Calculated properties

| Crystal | Symmetry | Case | Method | Remark | Result | experiment |
|---|---|---|---|---|---|---|
| TiO2 | P3221 | +1.6% biaxial strain in the (0001) plane | DFT (PBE) | doubtful | directionally averaged hole effective mass (harmonic mean) 1.620 m_0 | unstrained TiO2 (anatase, I41/amd): hole mass 0.8 m_e |
| ordered W0.25Mo0.75S2 | #25 | +2% biaxial strain in the (010) plane, other dimensions held | GFN1-xTB (tight binding) | doubtful: it relaxed to a cell whose proportions differ from the given one's by over 8% | directionally averaged hole effective mass (harmonic mean) 0.906 m_0; strain energy E_s 8.627 meV atom⁻¹; average of the two in-plane principal stresses (tension taken as positive) 3.788 GPa | - |
| tin cadmium oxide (SnCdO2) | #99 | on the lattice of SnZnO2 | PBE+D3 | - | directionally averaged hole effective mass (harmonic mean) 0.623 m_0 | - |
| tetragonal PbTiO3 | P4mm | - | DFT (PBEsol) | - | directionally averaged hole effective mass (harmonic mean) 0.469 m_0 | - |
| Pb2TiSnO6 | Fm-3m | - | DFT (PBEsol) | - | directionally averaged hole effective mass (harmonic mean) 0.529 m_0 | - |
| ordered Ge1.5Si1.5N4 | #146 | -0.8% biaxial strain in the (0001) plane | DFT-LDA | doubtful | directionally averaged hole effective mass (harmonic mean) 1.271 m_0 | - |
| tin titanium oxide (SnTi3O8) | #81 | - | DFT (PBEsol) | doubtful | directionally averaged hole effective mass (harmonic mean) 2.856 m_0 | - |
| calcium manganese oxide (CaMnO2) | #141 | - | DFT-LDA | doubtful | directionally averaged hole effective mass (harmonic mean) 1.332 m_0 | - |